Simulation summary

PBE run on AlGa₅N₆ (R3), uniaxial [0001] strain of +1.6%, laterally clamped finished: hole effective mass (harmonic mean over directions) = 0.458 m0, energy relative to the unstrained structure = 3.179 meV atom⁻¹, axial stress under uniaxial loading (tensile positive) = 5.624 GPa
PBEsol+D3(BJ) run on MgCdZn2S4 (P3m1) finished: hole effective mass (harmonic mean over directions) = 0.500 m0
r²SCAN run on Al₂As₃In₅P₄ (R3m) finished: hole effective mass (harmonic mean over directions) = 0.186 m0
PBE run on Cd₃S₂Se₂Zn (Pm), +0.75% [010] uniaxial strain finished: hole effective mass (harmonic mean over directions) = 0.247 m0, energy relative to the unstrained structure = 0.166 meV atom⁻¹, axial stress under uniaxial loading (tensile positive) = 0.353 GPa
rSCAN run on Na₂NbO₆V (Fm-3m) (remark: doubtful) finished: hole effective mass (harmonic mean over directions) = 1.597 m0
PBE run on CuGaSTe (I2₁2₁2₁), (010) biaxial strain, ε∥ = -2.4%, ε⊥ = 0 finished: hole effective mass (harmonic mean over directions) = 0.152 m0, mean in-plane normal stress in the tension-positive convention = -3.364 GPa
r2SCAN+rVV10 run on HfZrSi4N8 (Pm) (remark: doubtful) finished: hole effective mass (harmonic mean over directions) = 1.897 m0
LDA run on Ge₂MgN₄Sn (Cm), P = 5 GPa (remark: doubtful) finished: hole effective mass (harmonic mean over directions) = 0.777 m0
PBEsol run on La₃O₆Y (Cm) (remark: doubtful) finished: hole effective mass (harmonic mean over directions) = 2.192 m0
PBE run on BaOSeZn (Pm) finished: hole effective mass (harmonic mean over directions) = 0.633 m0
LAK run on trigonal Se (P3₁21) finished: hole effective mass (harmonic mean over directions) = 0.418 m0; vs measured: hole mass = 1.4 m_e (trigonal, density-of-states)
PBE run on Al₃In₄N₈Y (Cm) (remark: doubtful) finished: hole effective mass (harmonic mean over directions) = 0.492 m0
PBEsol run on MgS₃Zn₂ (Cc), under +1.8% shear between [001] and [010] finished: hole effective mass (harmonic mean over directions) = 0.475 m0
PBE+D3(BJ) run on CdTe₃Zn₂ (P6₃mc) finished: hole effective mass (harmonic mean over directions) = 0.227 m0
r²SCAN run on HfO₈SiTiZr (P2), biaxially strained by +1% in the (100) plane (remark: doubtful) finished: hole effective mass (harmonic mean over directions) = 2.802 m0
WC run on Pb8S6SeTe (R-3m), -1.5% uniaxial strain along [0001] (remark: doubtful: the gap is so narrow that the bands may be inverted) finished: hole effective mass (harmonic mean over directions) = 0.116 m0